First-principles data

Within rev-vdW-DF2, C2H6(ads) → C2H5(ads) + H(ads) on the Ru(10-15) surface (remark: not checked against measurements) is found to have a ΔE_rxn (species adsorbed separately) of -0.41 eV.

Within optB88-vdW//rev-vdW-DF2, the elementary step CH2CN* + O* → CHCN* + OH* on Mo(110) (remark: not checked against measurements) is found to have a ΔE_rxn (species adsorbed separately) of 0.93 eV.

the reaction TaCpN* → TaN* + (Cp)* on N-terminated ε-TaN(10-11) was studied in rev-vdW-DF2 (remark: this method puts whole depositions too far uphill), where its ΔE_rxn (species adsorbed separately) equals 0.73 eV.

the reaction Ni(iPr-amd)* → Ni* + iPr-amd* on Ni/Si-terminated NiSi(111) (iPr-amd: N,N'-diisopropylacetamidinate) was studied in optB88-vdW//rev-vdW-DF2 (remark: this method puts whole depositions too far uphill), where its ΔE_rxn (species adsorbed separately) equals -0.05 eV.

The reaction Ti-O + H2 → Ti-H + H-O of one molecule with one Ti-O bond in TiO2 with an amorphous structure (bond selected as typical, Ti–O distance 1.92 Å, first shell of 6 O for the attacked Ti and 3 Ti for the leaving O, Ti–O–Ti angles involving the bond 97°, 155°) was studied in rev-vdW-DF2 on r2SCAN+rVV10 geometries (remark: the same calculation in r2SCAN+rVV10 missed its lab check on reaction energies; a learned potential made the glass; the search is unsure in glasses with a metal; reducing the cations instead may be far more favourable; the attacked bond doesn't fully break), where its reaction energy relative to the gas-phase molecule and the pristine glass (negative = exothermic) equals 1.37 eV.

Within rev-vdW-DF2//r2SCAN+rVV10, the reaction O-H* + Hf(NMe2)4 → O-Hf(NMe2)3* + HNMe2 (Hf(NMe2)4 = tetrakis(dimethylamido)hafnium) at a full inhibitor layer of acetic acid (bound by AcOH + OH* → C2H3O2* + H2O; 5.4 per nm²) on OH-terminated amorphous Al2O3 (7.2 OH nm⁻²) (slab cell with a surface area of 1.11 nm²) (remark: not checked against measurements; a surface atom is drawn up, over an unknown barrier; one patch of a glass that a learned potential made; the reference layer relaxed to a lower form; the slab has a lower form) is found to have a reaction energy from the separated reactants to the adsorbed products of 0.78 eV and an E(separated products) − E(separated reactants) of 0.89 eV.

Within optB88-vdW//rev-vdW-DF2, dissociation of adsorbed SiH2CH3 into adsorbed SiHCH3 and an adsorbed H atom on Si-terminated PtSi(011) (axes b < a < c) (remark: not checked against measurements) is found to have a ΔE_rxn (species adsorbed separately) of -0.16 eV.

Within r2SCAN+rVV10, the reaction RuO3(OH)* + H2 → RuHO3* + H2O on Cu2O(100) with 5.6 bridging OH per nm² (a model of copper's native oxide), carrying the product of O-H* + RuO4 → O-RuO3(OH)* (slab cell with a surface area of 1.43 nm²) (remark: not checked against measurements; the precursor's own reaction is doubtful) is found to have an E(separated products) − E(separated reactants) of -0.11 eV.

BF2(ads) → BF(ads) + F(ads) on the Ir(111) surface was studied in r2SCAN+rVV10//rev-vdW-DF2 (remark: not checked against measurements), where its ΔE_rxn (species adsorbed separately) equals 0.63 eV.

Within optB88-vdW//rev-vdW-DF2, the reaction iPr-amd* → CH3CH(CH2)NC(CH3)NCH(CH3)CH3* + H* on Al/Ni-terminated NiAl(110) (iPr-amd: N,N'-diisopropylacetamidinate) (remark: not checked against measurements) is found to have a ΔE_rxn (species adsorbed separately) of 0.50 eV.

Within HSE06-D3(BJ)//r2SCAN+rVV10, the reaction OH* + BuSH → SBu* + H2O (BuSH = butanethiol) on a-WO3 surface (4.1 OH nm⁻²) representing the native oxide of tungsten (slab cell with a surface area of 1.46 nm²) (remark: not checked against measurements; one patch of a glass that a learned potential made) is found to have an E(separated products) − E(separated reactants) of -0.33 eV.

the reaction chd* → cyclo[CH2CHCHCHCHCH]* + H* on W(110) (chd: 1,3-cyclohexadiene) was studied in r2SCAN+rVV10//rev-vdW-DF2 (remark: not checked against measurements), where its ΔE_rxn (species adsorbed separately) equals -0.75 eV.

The reaction Si-N + NH3 → Si-NH2 + H-N of one molecule with one Si-N bond in Si46N32C26H28 model of a-SiCN:H at 21 at% H (3 typical bonds, averaged) was studied in r2SCAN on r2SCAN+rVV10 geometries (remark: the same calculation in r2SCAN+rVV10 missed its lab check on reaction energies; the glass is a bond-switching model; this glass's gap and easiest reactions may be those of defects; many such bonds gave no path; at some sites the attacked bond doesn't fully break), where its reaction energy relative to the gas-phase molecule and the pristine glass (negative = exothermic) equals 1.77 eV.

Within RPBE//rev-vdW-DF2, loss of one Cl atom from adsorbed AlH(CH3)2Cl to the surface, forming AlH(CH3)2* and Cl*, on Al-terminated Al3Ti(110) (remark: this method puts whole depositions too far uphill) is found to have a ΔE_rxn (species adsorbed separately) of -0.06 eV.

the reaction of adsorbed N,N'-dimethylacetamidinate with adsorbed HCOOH to give adsorbed N,N'-dimethylacetamidine and adsorbed HCOO on Rh(111) (HMe-amd: N,N'-dimethylacetamidine, Me-amd: N,N'-dimethylacetamidinate) was studied in RPBE//rev-vdW-DF2 (remark: not checked against measurements), where its ΔE_rxn (species adsorbed separately) equals -0.06 eV.

The reaction O-H* + HfCl4 → O-HfCl3* + HCl at a full inhibitor layer of acetic acid (bound by AcOH + OH* → C2H3O2* + H2O; 6.7 per nm²), less one molecule per cell, on OH-terminated amorphous HfO2 (6.7 OH nm⁻²) (slab cell with a surface area of 1.19 nm²) was studied in ωB97M-V//r2SCAN+rVV10 (remark: not checked against measurements; one patch of a glass that a learned potential made), where its E(separated products) − E(separated reactants) equals -1.47 eV.

Within RPBE//r2SCAN+rVV10, the etch step (*Ge)(*GeH)(*Si)SiH + F2(g) → (*GeH)(*Si)SiHF + *GeF (F2 breaking the Si-Ge back bond) on Si0.5Ge0.5(100)-(2×1), with one H on each dimer atom (at the Si that starts bonded to H at 1.49, Si at 2.36, Ge at 2.40 and Ge at 2.45 Å, whose 2.40 Å bond breaks, 1.22 nm² cell) (remark: not checked against measurements; one random arrangement of the alloy) is found to have an energy of reaction (infinitely separated reactants to product) of -5.44 eV.

The reaction O-SiMe2(NMe2)* + OH → O-SiMe(NMe2)(CH2)* + H2O (hydrogen abstraction by a radical; following O-H* + SiMe2(NMe2)2 → O-SiMe2(NMe2)* + HNMe2; the grafted Si is bonded to one O of the surface) on α-cristobalite SiO2(101) with 4.9 single silanols per nm² (1.63 nm² cell) was studied in ωB97M-V//r2SCAN+rVV10 with a CCSD(T) cluster correction (remark: not checked against measurements), where its E(separated products) − E(separated reactants) equals -0.72 eV, its E(adsorbed products) − E(separated reactants), before desorption equals -0.85 eV and its energy required to desorb the gaseous product equals 0.13 eV.

Within RPBE//rev-vdW-DF2, the reaction Al(CH3)2Cl2* + RhCl2* → Al(CH3)Cl2* + Rh(CH3)Cl2* on Al/Rh-terminated RhAl(110) (remark: this method puts whole depositions too far uphill) is found to have a ΔE_rxn (species adsorbed separately) of -0.09 eV.

Within optB88-vdW//rev-vdW-DF2, the reaction Ti(CH3NCH2)(N(CH3)2)2(Cp)* → Ti(N(CH3)2)2(Cp)* + CH3NCH2* on Si-terminated C49-TiSi2(021) (axes a < c < b) (remark: this method puts whole depositions too far uphill) is found to have a ΔE_rxn (species adsorbed separately) of -0.74 eV.

the dissociation of adsorbed AlFI2 into adsorbed AlFI and I on the Al/Co-terminated CoAl(110) surface was studied in r2SCAN+rVV10//rev-vdW-DF2 (remark: this method puts whole depositions too far uphill; an adsorbate has partly split; a bond is so stretched that an adsorbate may be little more than its pieces; the slab's lower magnetic state isn't used), where its ΔE_rxn (species adsorbed separately) equals -0.51 eV.

CH2NH2* → CHNH2* + H* on Ru/Si-terminated RuSi(110) with the CsCl structure was studied in r2SCAN+rVV10//rev-vdW-DF2 (remark: not checked against measurements), where its ΔE_rxn (species adsorbed separately) equals 0.34 eV.

dissociation of adsorbed SiH2Cl into adsorbed SiHCl and an adsorbed H atom on Si-terminated IrSi(011) (axes b < a < c) was studied in rev-vdW-DF2 (remark: not checked against measurements), where its ΔE_rxn (species adsorbed separately) equals -0.24 eV.

the reaction SiH3OC(CH3)(CHC(CH3)(O))* → SiH2OC(CH3)(CHC(CH3)(O))* + H* on Sc/Si-terminated ScSi(010) (axes c < a < b) was studied in optB88-vdW//rev-vdW-DF2 (remark: not checked against measurements; the program warned about an electronic state; a lower, chelated state may have been missed), where its ΔE_rxn (species adsorbed separately) equals -0.24 eV.

Within HSE06-D3(BJ)//r2SCAN+rVV10, the reaction GeCl4 → GeCl3* + Cl* (opening one of the surface's Si-Si bonds) on Cl-capped silicon (100)-(2×1) surface, one Cl on each atom of the dimers (slab cell with a surface area of 1.18 nm²) (remark: not checked against measurements) is found to have a reaction energy from the separated reactants to the adsorbed products of 1.11 eV.

the dissociation of adsorbed CH3Cl into adsorbed CH3 and Cl on the Al/Sc-terminated Al3Sc(111) surface was studied in rev-vdW-DF2 (remark: not checked against measurements), where its ΔE_rxn (species adsorbed separately) equals -1.70 eV.

The etch step *ReF + *F → ReF2(g) (the Re is an adatom, and takes F from the terrace) on Re(0001) at a terrace loading of 3.8 F/nm² (A = 1.05 nm² per surface cell) was studied in r2SCAN+rVV10 (remark: not checked against measurements), where its ΔE_rxn before desorption of the products equals -0.16 eV and its reaction energy to the most stable adsorbed product state found equals -0.28 eV.

Within r2SCAN+rVV10, the reaction Al-N + H2O → Al-OH + H-N of one molecule with one Al-N bond in Al3O3N with an amorphous structure (one site selected for low TS energy, d(Al–N) = 1.87 Å, attacked Al with 2 O and 2 N neighbors, leaving N with 4 Al, ∠Al–N–Al = 82°, 110°, 156° from the attacked bond) (remark: this method missed its lab check on reaction energies; a learned potential made the glass; other bonds change too; the search is unsure in glasses with a metal) is found to have a reaction energy relative to the gas-phase molecule and the pristine glass (negative = exothermic) of -0.35 eV.

Within HSE06-D3(BJ)//r2SCAN+rVV10, the reaction Hf(NMe2)4 → HfC8H24N4(H)* (in which the surface's O-H bond parts, with what it took from the surface in brackets; Hf(NMe2)4 = tetrakis(dimethylamido)hafnium) on a-Si2N2O with NH2, OH and NH surface densities of 1.7, 3.4 and 3.4 nm⁻² (slab cell with a surface area of 1.18 nm²) (remark: not checked against measurements; its edge-sharing tetrahedra may be unusually reactive; one patch of a glass that a learned potential made; the slab has a lower form) is found to have a reaction energy from the separated reactants to the adsorbed products of -1.68 eV.

Within r2SCAN+rVV10, the reaction O-H* + O-SiH2(NEt2)* → (O)2SiH2* + HNEt2 (later ligand exchange; following O-H* + SiH2(NEt2)2 → O-SiH2(NEt2)* + HNEt2; the grafted Si is bonded to one O of the surface) on amorphous InGaZnO4 with a surface OH concentration of 6.9 per nm² (lateral cell area of 1.16 nm²) (remark: not checked against measurements; one patch of a glass that a learned potential made) is found to have a ΔE_rxn (separated products, best site found) of 0.17 eV.

The reaction C2F3O2* → CF3* + CO2 at a full inhibitor layer of CF3COOH (bound by CF3COOH → C2O2F3* + ½ H2; 6.1 per nm²) on bare Cu(111) (1.48 nm² cell) was studied in rev-vdW-DF2//r2SCAN+rVV10 (remark: r2SCAN+rVV10 missed its lab check on layers' densities and losses; other bonds change too; the gaseous product is hardly bound there), where its ΔEr (products adsorbed on the surface) equals 2.15 eV.

loss of one H atom from adsorbed CH3CHCHN(CH2)CH2 to the surface, forming CH2CHCHN(CH2)CH2* and H*, on Si-terminated NiSi2(111) was studied in r2SCAN+rVV10//rev-vdW-DF2 (remark: not checked against measurements), where its ΔE_rxn (species adsorbed separately) equals 0.58 eV.